Q: What does r2SCAN+rVV10 give for La₄PtN₂Te₂ (C2/m, No. 12)?
A: The number of 2p electrons per nitrogen atom in filled states is 3.8, the centroid of the occupied N 2p PDOS (E_VBM = 0) is -1.21 eV, the number of 5s electrons per tellurium atom in filled states is 1.7, the centroid of the occupied Te 5s PDOS (E_VBM = 0) is -9.94 eV, the number of 5p electrons per tellurium atom in filled states is 4.6 and the centroid of the occupied Te 5p PDOS (E_VBM = 0) is -1.52 eV.

Task: estimate the r2SCAN+rVV10 result for Cs3Rb5H8 (R-3m).
Answer: number of 5p electrons per cesium atom in filled states 6.0, centroid of the occupied Cs 5p PDOS (E_VBM = 0) -8.39 eV, number of 4p electrons per rubidium atom in filled states 6.0, centroid of the occupied Rb 4p PDOS (E_VBM = 0) -10.78 eV, number of 1s electrons per hydrogen atom in filled states 1.6 and centroid of the occupied H 1s PDOS (E_VBM = 0) -0.69 eV

Q: What does r2SCAN+rVV10 give for C₂₀H₁₄MnO₁₀ (P1̄, No. 2)?
A: The number of 3d electrons per manganese atom in filled states is 5.2, the centroid of the occupied Mn 3d PDOS (E_VBM = 0) is -1.89 eV, the number of 1s electrons per hydrogen atom in filled states is 0.5, the centroid of the occupied H 1s PDOS (E_VBM = 0) is -7.36 eV, the number of 2p electrons per carbon atom in filled states is 2.3 and the centroid of the occupied C 2p PDOS (E_VBM = 0) is -6.32 eV.

Q: What does r2SCAN+U give for Li₄CrPaO₆ (C2, No. 5)?
A: The number of 3d electrons per chromium atom in filled states is 4.1, the centroid of the occupied Cr 3d PDOS (E_VBM = 0) is -2.03 eV, the number of 6d electrons per protactinium atom in filled states is 1.7, the centroid of the occupied Pa 6d PDOS (E_VBM = 0) is -3.98 eV, the number of 5f electrons per protactinium atom in filled states is 1.6 and the centroid of the occupied Pa 5f PDOS (E_VBM = 0) is -2.34 eV.

Task: estimate the r2SCAN+rVV10 result for C₁₇H₁₄O₅S (P1̄, No. 2).
Answer: number of 3p electrons per sulfur atom in filled states 1.5 and centroid of the occupied S 3p PDOS (E_VBM = 0) -7.37 eV

Q: What does r2SCAN give for Sr(BrO₃)₂ (Cc, No. 9)?
A: The number of 4p electrons per bromine atom in filled states is 2.4, the centroid of the occupied Br 4p PDOS (E_VBM = 0) is -5.75 eV, the number of 2p electrons per oxygen atom in filled states is 4.8 and the centroid of the occupied O 2p PDOS (E_VBM = 0) is -1.95 eV.

Q: What does r2SCAN give for Ba₂Sr₅ (C2/c, No. 15)?
A: The number of 5p electrons per barium atom in filled states is 6.0 and the barycentre of the filled part of the Ba 5p band referenced to the Fermi energy is -14.57 eV.

Q: What does r2SCAN give for RuIr₂Te₆ (C2/m, No. 12)?
A: The number of 5p electrons per tellurium atom in filled states is 4.0 and the barycentre of the filled part of the Te 5p band referenced to the Fermi energy is -3.82 eV.

Q: What does r2SCAN+rVV10 give for Cs3Ba2NpS6 (C2/m)?
A: The number of 5p electrons per cesium atom in filled states is 6.0, the centroid of the occupied Cs 5p PDOS (E_VBM = 0) is -8.26 eV, the number of 5p electrons per barium atom in filled states is 6.0, the centroid of the occupied Ba 5p PDOS (E_VBM = 0) is -12.09 eV, the number of 6d electrons per neptunium atom in filled states is 2.6 and the number of 5f electrons per neptunium atom in filled states is 3.9.

Q: What does r2SCAN+rVV10 give for Rb₂AsP₂ (Fmmm, No. 69)?
A: The number of 4p electrons per rubidium atom in filled states is 6.0, the centroid of the occupied Rb 4p PDOS (E_VBM = 0) is -12.12 eV, the number of 4s electrons per arsenic atom in filled states is 1.7, the centroid of the occupied As 4s PDOS (E_VBM = 0) is -11.08 eV, the number of 4p electrons per arsenic atom in filled states is 3.7 and the centroid of the occupied As 4p PDOS (E_VBM = 0) is -3.32 eV.

Task: estimate the r2SCAN result for Hf₃TaMn₃Fe₅ (P3m1, No. 156).
Answer: number of 5d electrons per hafnium atom in filled states 3.2, barycentre of the filled part of the Hf 5d band referenced to the Fermi energy -2.21 eV, number of 5d electrons per tantalum atom in filled states 4.0, barycentre of the filled part of the Ta 5d band referenced to the Fermi energy -2.27 eV, number of 3d electrons per manganese atom in filled states 5.9 and barycentre of the filled part of the Mn 3d band referenced to the Fermi energy -1.77 eV

Task: estimate the r2SCAN result for Ba₂Rh₄InSn₃ (P4̄m2, No. 115).
Answer: number of 5p electrons per indium atom in filled states 2.0, barycentre of the filled part of the In 5p band referenced to the Fermi energy -3.18 eV, number of 5s electrons per tin atom in filled states 1.5, barycentre of the filled part of the Sn 5s band referenced to the Fermi energy -7.72 eV, number of 5p electrons per tin atom in filled states 2.8 and barycentre of the filled part of the Sn 5p band referenced to the Fermi energy -2.91 eV

Task: estimate the r2SCAN result for AgAu₄Zn₅ (P4/mmm, No. 123).
Answer: number of 4d electrons per silver atom in filled states 9.9, barycentre of the filled part of the Ag 4d band referenced to the Fermi energy -5.43 eV, number of 5d electrons per gold atom in filled states 9.8, barycentre of the filled part of the Au 5d band referenced to the Fermi energy -5.15 eV, number of 3d electrons per zinc atom in filled states 10 and barycentre of the filled part of the Zn 3d band referenced to the Fermi energy -7.91 eV

Q: What does r2SCAN give for Co₂RuGa₃ (P4/mmm, No. 123)?
A: The number of 3d electrons per cobalt atom in filled states is 8.0, the barycentre of the filled part of the Co 3d band referenced to the Fermi energy is -1.82 eV, the number of 4d electrons per ruthenium atom in filled states is 7.5, the barycentre of the filled part of the Ru 4d band referenced to the Fermi energy is -2.23 eV, the number of 4s electrons per gallium atom in filled states is 1.0 and the barycentre of the filled part of the Ga 4s band referenced to the Fermi energy is -7.70 eV.

Q: What does r2SCAN give for Ca₇Pt₂Au₂ (Imm2, No. 44)?
A: The number of 5d electrons per platinum atom in filled states is 9.5, the barycentre of the filled part of the Pt 5d band referenced to the Fermi energy is -3.00 eV, the number of 5d electrons per gold atom in filled states is 9.9 and the barycentre of the filled part of the Au 5d band referenced to the Fermi energy is -4.91 eV.

Q: What does r2SCAN give for ZrPdCuIn (F4̄3m, No. 216)?
A: The number of 4d electrons per zirconium atom in filled states is 3.1, the barycentre of the filled part of the Zr 4d band referenced to the Fermi energy is -2.35 eV, the number of 4d electrons per palladium atom in filled states is 9.2, the barycentre of the filled part of the Pd 4d band referenced to the Fermi energy is -3.54 eV, the number of 3d electrons per copper atom in filled states is 9.7 and the barycentre of the filled part of the Cu 3d band referenced to the Fermi energy is -3.16 eV.

Task: estimate the r2SCAN result for Pt₃Sn₂Bi (Cmcm, No. 63).
Answer: number of 5d electrons per platinum atom in filled states 9.0, barycentre of the filled part of the Pt 5d band referenced to the Fermi energy -3.72 eV, number of 5s electrons per tin atom in filled states 1.5, barycentre of the filled part of the Sn 5s band referenced to the Fermi energy -7.82 eV, number of 5p electrons per tin atom in filled states 2.5 and barycentre of the filled part of the Sn 5p band referenced to the Fermi energy -3.89 eV

Task: estimate the r2SCAN+U result for Ra2Mn(OH)6 (P21/c).
Answer: number of 3d electrons per manganese atom in filled states 5.2, centroid of the occupied Mn 3d PDOS (E_VBM = 0) -2.46 eV, number of 2p electrons per oxygen atom in filled states 5.2, centroid of the occupied O 2p PDOS (E_VBM = 0) -3.77 eV, number of 1s electrons per hydrogen atom in filled states 0.3 and centroid of the occupied H 1s PDOS (E_VBM = 0) -6.58 eV

Q: What does r2SCAN give for BiRh₂Se₂ (P2₁/m, No. 11)?
A: The number of 4p electrons per selenium atom in filled states is 4.2 and the barycentre of the filled part of the Se 4p band referenced to the Fermi energy is -3.93 eV.

Q: What does r2SCAN+rVV10 give for RbKGeSe₃ (P1̄, No. 2)?
A: The number of 4p electrons per rubidium atom in filled states is 6.0, the centroid of the occupied Rb 4p PDOS (E_VBM = 0) is -10.17 eV, the number of 3p electrons per potassium atom in filled states is 6.0, the centroid of the occupied K 3p PDOS (E_VBM = 0) is -13.03 eV, the number of 4s electrons per germanium atom in filled states is 1.3 and the centroid of the occupied Ge 4s PDOS (E_VBM = 0) is -9.10 eV.

Task: estimate the r2SCAN result for Sc12Ni6Sn (Im-3).
Answer: number of 5p electrons per tin atom in filled states 3.6 and barycentre of the filled part of the Sn 5p band referenced to the Fermi energy -2.47 eV

Q: What does r2SCAN+U give for Ba₃Pu₂MoO₉ (Pc, No. 7)?
A: The number of 4d electrons per molybdenum atom in filled states is 3.7, the centroid of the occupied Mo 4d PDOS (E_VBM = 0) is -3.69 eV, the number of 2p electrons per oxygen atom in filled states is 4.9 and the centroid of the occupied O 2p PDOS (E_VBM = 0) is -3.30 eV.

Task: estimate the r2SCAN+rVV10 result for C₁₀H₁₃ClO₂ (P2₁, No. 4).
Answer: number of 2p electrons per carbon atom in filled states 2.8, centroid of the occupied C 2p PDOS (E_VBM = 0) -5.24 eV, number of 1s electrons per hydrogen atom in filled states 0.7, centroid of the occupied H 1s PDOS (E_VBM = 0) -5.34 eV, number of 2p electrons per oxygen atom in filled states 4.2 and centroid of the occupied O 2p PDOS (E_VBM = 0) -4.49 eV

Task: estimate the r2SCAN result for NbON (Fdd2, No. 43).
Answer: number of 4d electrons per niobium atom in filled states 2.6, centroid of the occupied Nb 4d PDOS (E_VBM = 0) -3.98 eV, number of 2p electrons per oxygen atom in filled states 4.8, centroid of the occupied O 2p PDOS (E_VBM = 0) -3.20 eV, number of 2p electrons per nitrogen atom in filled states 4.0 and centroid of the occupied N 2p PDOS (E_VBM = 0) -2.69 eV